DFT results

According to r2SCAN + T-matrix and Boltzmann transport, Rh on Al's site in alpha-Al2O3 (space group R-3c) (neutral, averaged over directions) (remark: this method missed its lab check) has a concentration of defects at which the phonon thermal conductivity at 300 K falls by 10% of 3.7e+19 per cm³ and a concentration of defects at which the phonon thermal conductivity at 300 K falls by 50% of 6.2e+20 per cm³.

According to HSE06 on r2SCAN geometries, an O atom (of a hydroxyl; neighbours Ga at 1.97 Å (which has 5 O), In at 2.22 Å (6 O), In at 2.48 Å (6 O); H at 0.978 Å; 0.98 Å from the defect) at an O vacancy holding two H (charge +2; as one H on metal and a hydroxyl; the missing O was bonded to 2 In and 2 Zn; nearest metals Zn at 1.7 Å, Zn at 1.9 Å, In at 2.9 Å, In at 3.4 Å and Ga at 3.5 Å) in melt-quenched amorphous InGaZnO4 (quench rate 270 K/ps) (remark: such values missed their lab check; a learned potential made the glass; includes a lasting rearrangement of the glass) has a ¹⁷O quadrupole coupling C_Q (eQV_zz/h) of -5.57 MHz and an asymmetry parameter of the nuclear quadrupole interaction of 0.34.